First-principles data

amorphous In-Ga-Zn oxide (In:Ga:Zn = 5:1:6), In atom (with a share of the trapped electrons; neighbours O at 2.06, 2.13 and 2.15 Å; nearest metal In at 2.73 Å; 2.67 Å from the defect) at interstitial H (charge -1; as a hydroxyl; nearest metals Zn at 2.6 Å, In at 2.7 Å, Ga at 2.8 Å, Zn at 2.8 Å and In at 2.8 Å) / LAK ΔSCF on r2SCAN geometries (remark: not checked against measurements; a learned potential made the glass; it may ionize in a larger cell; metals trap two of the electrons, and in HSE06 such forms are almost never as stable as charge +1; without the cell's charged background, about 0.2 eV higher per unit of positive charge) / In 3d binding energy relative to the average for indium in the defect-free film: -0.51 eV
F-terminated Si(111) (one F per top Si atom) with 5.2 F per nm² additionally adsorbed, lateral cell area of 1.15 nm² / HSE06//r2SCAN+rVV10 (remark: a rebuilt layer, which a real surface needn't reach; r2SCAN+rVV10 missed its lab check on level shifts) / valence band edge of the top half of the slab, referenced to the vacuum level: -7.22 eV / E$_{CBM}$ − E$_{vac}$ for the slab's top half: -5.29 eV
a-InZnO (In:Zn = 1:1), Zn atom (neighbours O at 1.90, 1.92 and 2.01 Å; H at 1.66 Å; nearest metal Zn at 2.98 Å; 1.66 Å from the defect) at an O vacancy holding two H (charge +2; as one H on metal and a hydroxyl; the missing O was bonded to 3 In and 1 Zn; nearest metals Zn at 1.8 Å, In at 2.2 Å, In at 2.3 Å, In at 2.8 Å and In at 3.0 Å) / HSE06 on r2SCAN geometries (remark: such values missed their lab check; a learned potential made the glass; the sign means little, as η is near 1) / ⁶⁷Zn quadrupolar coupling constant C_Q: 17.6 MHz / asymmetry parameter of the nuclear quadrupole interaction: 0.95
a Ge dangling bond (backed by two Ge and one Si) with B in place of the Ge near the interface of SiO2 on relaxed Si0.25Ge0.75(001), 0.5 Å into the Si0.25Ge0.75 from interface 2 / r²SCAN (remark: one site in one model; one charge is only metastable; the same calculation in HSE06 missed its lab check) / +2/+1 trap level above the Si$_{0.25}$Ge$_{0.75}$ valence band edge: -0.45 eV / +2/0 trap level above the Si$_{0.25}$Ge$_{0.75}$ valence band edge: -1.66 eV / +1/0 trap level above the Si$_{0.25}$Ge$_{0.75}$ valence band edge: -2.86 eV
a regular As-As bond with added N near the interface of Al2O3 on As-terminated In0.5Ga0.5As(001), 1.2 Å into the In0.5Ga0.5As from interface 1, the upper As-terminated (001) face of In0.5Ga0.5As against Al2O3 / HSE (remark: one site in one model; not checked against measurements) / reaction energy ΔE of passivation by atom exchange with N$_2$ molecules, for a Fermi level in the middle of the In$_{0.5}$Ga$_{0.5}$As band gap (ΔE < 0 if exothermic): 1.41 eV / passivation energy E$_{pass}$ (NH$_3$ in, 3/2 H$_2$ out, negative = exothermic) at midgap Fermi level of In$_{0.5}$Ga$_{0.5}$As: 2.52 eV
polar orthorhombic (Pca21) ZrO2 with Sr on 6.25% of the cation sites and Mo on 6.25% of the cation sites, stress-free, one quasi-random Zr28Sr2Mo2O64 cell / r2SCAN+rVV10 / mean Bader charge on Zr atoms: 2.69 e
zinc-blende Si$_{0.5}$Ge$_{0.5}$ [No. 216], palladium dopant on a silicon site, an ordered alloy, charge +1, spin 1/2, about C3v symmetry, nucleus: Ge with 4 Si at 2.40 Å, 3.86 Å from the atom with the most spin, mean of 3 alike / PBEsol on HSE06 geometries (remark: sensitive to the k-mesh) / site spin magnetisation (Voronoi-cell integration): 0.028 electrons
amorphous Ga-Zn oxide (Ga:Zn = 2:1), Zn atom (bonded to 4 O; 3.93 Å from the defect) at interstitial H (charge +1; as a hydroxyl; nearest metals Ga at 2.3 Å, Zn at 2.6 Å, Zn at 2.6 Å, Ga at 3.0 Å and Zn at 3.3 Å) / r²SCAN (remark: such values missed their lab check; a learned potential made the glass) / ⁶⁷Zn quadrupolar coupling constant C_Q: 24.2 MHz / asymmetry parameter of the nuclear quadrupole interaction: 0.27
monoclinic P21/c HfO$_2$ (001) film sandwiched between short-circuited Ru(0001) electrodes, 8 cation planes thick, clamped to the polar phase's lattice, twofold axis a along the polar phase's long axis, hcp Ru strained to fit the film, abrupt single-domain model / PBEsol on r2SCAN+rVV10 geometries (remark: not checked against measurements; the electrode is strained by up to 6.4%) / electric field across the film thickness (magnitude): 0.0 MV/cm
reaction IrCp(CO)2(g) + 29/2 O3(g) → Ir(s) + 7 CO2(g) + 29/2 O2(g) + 5/2 H2O(g) / ωB97M-V with measured sublimation enthalpies (remark: this method missed its lab check) / reaction enthalpy ΔH at T = 298 K: -59.95 eV
gaseous OsF3, name: osmium trifluoride / binary-encounter-Bethe (BEB) theory on G0W0 levels//ωB97X-D3(BJ) (remark: not checked against measurements) / Maxwellian electron-impact ionization rate coefficient at T$_e$ = 2 eV: 1.2e-16 m³/s / Maxwellian electron-impact ionization rate coefficient at T$_e$ = 3 eV: 1.1e-15 m³/s / Maxwellian electron-impact ionization rate coefficient at T$_e$ = 5 eV: 8.2e-15 m³/s / Maxwellian electron-impact ionization rate coefficient at T$_e$ = 10 eV: 4.8e-14 m³/s
bare RuAl(110), ordered monolayer of the thiol C11H25NS (R-SH → RS* + ½ H2, R = 11-aminoundecyl), 3.19 molecules per nm², 2 per cell / optB88-vdW on rev-vdW-DF2 geometries (remark: this kind of calculation missed its lab check; r2SCAN+rVV10's magnetism here may be an artefact; such changes were mostly too negative; noisy by about 0.05 eV) / work function difference (coated minus uncoated): -0.97 eV